Computed values

β-Ga2O3 (C2/m), N-on-O substitution, charge 0, spin 1/2, on the O site with 3 Ga at a mean 1.87 Å, about Cs symmetry, nucleus: Ga with 4 O at 1.83 to 1.86 Å, 3.39 Å from the atom with the most spin, mean of 2 alike; PBEsol on HSE06 geometries (remark: the isotropic part lacks core polarization); isotropic hf interaction constant a of ⁶⁹Ga -9.16 MHz; ⁶⁹Ga anisotropic hyperfine parameter b (A∥ = a + 2b) 0.46 MHz
the gas-phase dissociative electron attachment e⁻ + SiOCl(OH) → SiCl(OH) + O⁻; r²SCAN-D4//ωB97X-D3(BJ) (remark: not checked against measurements); thermochemical threshold E_th(0 K) 4.21 eV
SiO2/Si(001) system with nitrogen incorporation, O atom (bonded to 2 Si at 1.63 to 1.64 Å with an angle of 142°; 3.2 Å from the defect's centre; 1.7 Å into the amorphous SiO2 from the interface) at a Si dangling bond (backed by three Si, a model of the Pb1 centre) (charge 0; spin moment 1 μB; 0.6 Å into the Si from the interface) in a stack; PBEsol ΔSCF on HSE06 geometries (remark: atoms' shifts narrowly missed their lab check; one small model of the interface; the mean of any spin-split line); O 1s binding energy shift relative to the average inside the defect-free amorphous SiO2 -0.55 eV
rutile TiO2 supercell (16 formula units) with 1 Al and 1 V substituting for Ti atoms, lowest-energy config. found, stress = 0, SG Cm, ideal rutile axes, a ≤ b; PBEsol on r²SCAN+rVV10 geometries (remark: this method missed its lab check); aa component of the electronic dielectric tensor 7.04; bb component of the electronic dielectric tensor 7.04; high-frequency dielectric constant along c 8.26
Nb2N (P-31m), H trapped at a vacancy of Nb, H next to 3 Nb and 1 N; PBEsol on rescaled r²SCAN geometries (remark: not checked against measurements); interstitial H–vacancy binding energy without zero-point correction (positive = attractive) 0.32 eV; E_b(H–vacancy) for interstitial H (positive = bound, incl. r²SCAN ZPE) 0.27 eV
dissociation of gas-phase MnO(OH)⁺ into Mn(OH)⁺ and O; ωB97M-V//ωB97X-D3(BJ) (remark: not checked against measurements; spin-contaminated); 0 K dissociation energy 2.03 eV
amorphous mixed oxide of indium, gallium and zinc in the atomic proportions 2:1:2, O atom (bonded to 2 Ga and 1 Zn; 3.35 Å from the defect) at an O vacancy (charge +2; the missing O was bonded to 1 Ga and 3 Zn; nearest metals Ga at 1.8 Å, Zn at 2.0 Å, Zn at 2.2 Å, Zn at 2.7 Å and In at 3.6 Å); r2SCAN meta-GGA (remark: such values missed their lab check; a learned potential made the glass); C_Q(¹⁷O) -2.17 MHz; quadrupolar asymmetry parameter η_Q 0.75
bare cubic TaN(100), distorted, Cl atom (bonded to Ta of the surface; one of 4 alike) of reacted SiCl4 (split into Si (on N) and 4 × Cl (on Ta)), coverage 0.65 per nm²; PBEsol ΔSCF on r²SCAN+rVV10 geometries (remark: its lab check passed, but had no case like this; the thin slab distorts; the surface is metastable, as it has a lower form; the slab is probably too thin, so it may be 0.4 eV off; other products may be lower); Cl 2p3/2 binding energy (referenced to the Fermi level, calibrated to one measured line) 198.86 eV
180° (010) wall between ferroelectric domains of Pca21 orthorhombic HfO2, half-unit-cell shift of the polar layers, tetragonal pattern preserved, -1% biaxial strain transverse to the polar axis; r²SCAN+rVV10 (remark: not checked against measurements); domain wall energy 431.4 mJ/m²; barrier for the whole wall to move one step, with oxygen staying in its cation tetrahedron 129.9 mJ/m²; field that eliminates the Peierls barrier for rigid wall motion at 0 K, with oxygen retained in its cation tetrahedron 5.8 MV/cm; polarization change across the domain wall, O staying in its cation tetrahedron 114.3 μC/cm2; normal expansion at the domain wall, δ_⊥ 9 pm
ScPdGe (P-62m), r2SCAN structure; PBEsol + Boltzmann transport with a constant relaxation time (remark: the same calculation in r2SCAN missed its lab check on Hall coefficients for a constant mean free path); low-field ordinary Hall constant at 295 K for a field applied along the a direction (positive if hole-like) 1.82 ×10⁻¹⁰ m³/C; normal Hall coefficient at 295 K in a weak magnetic field parallel to c (negative for n-type conduction) 0.352 ×10⁻¹⁰ m³/C; direction-averaged ordinary low-field Hall coefficient R_H at 295 K (negative for electrons) 1.33 ×10⁻¹⁰ m³/C
zinc-blende SiGe (F-43m), P on Si's site next to a vacancy of Si, an ordered alloy, charge 0, spin 1/2, about C1 symmetry, nucleus: P with 4 Ge at 2.38 to 2.44 Å, part of the defect, 4.58 Å from the atom with the most spin; r²SCAN on HSE06 geometries (remark: the ground state is unsure; the isotropic part lacks core polarization); isotropic ³¹P hyperfine coupling constant 8.28 MHz; ³¹P anisotropic hyperfine coupling constant b (A∥ = a + 2b) 1.11 MHz
F-terminated Si(100)-(2×1), one F per dimer atom, etch step (*Si)2GeF2 → the surface without it + GeF2(g) (GeF2 leaving; once the site has reacted with 1 F2; Ge in place of the reacting Si atom), 1.18 nm² slab cell; transition-state theory on r²SCAN+rVV10 (remark: this method missed its lab check on barriers; the products lie above the transition state); base-10 logarithm of the rate constant over the barrier, in s⁻¹, at 25 °C -19.7; base-10 logarithm of the rate constant over the barrier, in s⁻¹, at 250 °C -5.1; base-10 logarithm of the rate constant over the barrier, in s⁻¹, at 600 °C 2.6